Computed values

Crystal; Space group; Theory; Permittivity at 633 nm (ε1); Permittivity at 633 nm (ε2)
BaAg₆Si₂; P4/mmm, no. 123; r²SCAN; -4.1; 15
La₂Sc₂Ge₂C; I4/mmm, no. 139; r²SCAN; 2.6; 13
Ba₂IrInN; P4/mmm, no. 123; r²SCAN+rVV10; -7.8; 7.0
Sc₂ZrNi₄Ge₂Si₂; Immm, no. 71; r²SCAN; 6.3; 18
BaRh2Sn3; Cmcm; r²SCAN; 0.90; 13
La₂Pt₄Ga₃As; P4̄m2, no. 115; r²SCAN; -3.6; 13
Pd₇InBi₂Te₂; I4/mmm, no. 139; r²SCAN; -12; 16
Ti₃NbAl₃; P6₃/m, no. 176; r²SCAN; 0.23; 25
Sc₄IrCu₂Ga; R3̄m, no. 166; r²SCAN; 0.46; 13
Ti₂V₂Al; I4/mmm, no. 139; r²SCAN; 5.5; 28
SrPdSn; C2/m, no. 12; r²SCAN; -5.1; 12
Ca₈IrPd₂; C2/m, no. 12; r²SCAN; -5.8; 9.1
Pd8Cu2Se; Immm; r²SCAN; -6.2; 18
Pd₂In₃; P3̄m1, no. 164; r²SCAN; -3.6; 22
La₂Rh₃CuSn₄; P4̄m2, no. 115; r²SCAN; -2.1; 12
CaLa₂O₂; I4/mmm, no. 139; r²SCAN+rVV10; -1.2; 3.3